compound; case; method; remark; result
parallel-aligned WS2 bilayer undergoing in-plane interlayer translation from AbA BcB to AbA CaC registry; under a vertical pressure of 1 GPa, sites lettered from the bottom, anions in capitals; LDA; not checked against measurements; "lattice constant a (taken from the isolated layer and kept fixed) 3.131 angstrom; change in the electrostatic potential step (top vacuum minus bottom vacuum) 196.1 mV; switchable 2D polarisation (half the magnitude of the change in vertical dipole per unit area) 0.868 pC/m; energy barrier to lateral sliding of the layers 24.81 meV per unit cell; sliding energy barrier per unit area 2.923 meV/Å²; critical shear stress for interlayer sliding 824 MPa"
5-layer stack of WSe2 in AbA BaB CbC BaB AbA stacking; sites lettered from the bottom, anions in capitals; optB86b-vdW; not checked against measurements; "lattice constant a (taken from the isolated layer and kept fixed) 3.297 angstrom; binding energy per interface between layers 25.13 meV/Å²; electrostatic potential of the top vacuum region relative to the bottom one 0.0 mV; 2D electric polarization along the upward surface normal 0.000 pC/m"